{"formula": "ordered Ga₀.₅Al₀.₅P", "sg": "#160", "xc": "r²SCAN", "rms displacement of Ga along c at 298 K [Å]": 0.084, "rms vibrational amplitude of gallium in a direction perpendicular to c at 298 K [Å]": 0.084, "rms displacement of Al along c at 298 K [Å]": 0.083, "rms vibrational amplitude of aluminum in a direction perpendicular to c at 298 K [Å]": 0.084, "rms displacement of P along c at 298 K [Å]": 0.079, "rms vibrational amplitude of phosphorus in a direction perpendicular to c at 298 K [Å]": 0.079}
{"formula": "FeTh₂S₅", "sg": "#15", "xc": "r²SCAN", "rms displacement of S along the a axis at 298 K [Å]": 0.086, "RMS atomic displacement (S, b axis, 298 K) [Å]": 0.094, "rms displacement of S along c at 298 K [Å]": 0.090}